DFT (r2SCAN) gives magnesium rhodium silicide (MgRhSi) (#62) a density of 5.62 g/cm³, an energy above competing phases of -67 meV/atom, a cohesive energy of 4.69 eV/atom and a states at Fermi level of 0.37 per eV per atom.

r²SCAN+rVV10 predicts that K2GeSe4 (P21/c) has a density of 3.73 g/cm³, an energy above competing phases of -19 meV/atom and a cohesive energy of 3.27 eV/atom. In the lab, K2GeSe4 (monoclinic) shows a density of 3.65 g/cm³ (X-ray density).

DFT (r2SCAN) gives Zr3P (P42/n) a density of 6.41 g/cm³, an energy above competing phases of -49 meV/atom, a cohesive energy of 6.06 eV/atom and a states at Fermi level of 0.72 per eV per atom.

DFT (r2SCAN) predicts that strontium lanthanum copper sulfide (SrLaCuS₃) (#62) has a density of 4.77 g/cm³, an energy above competing phases of -21 meV/atom and a cohesive energy of 5.06 eV/atom.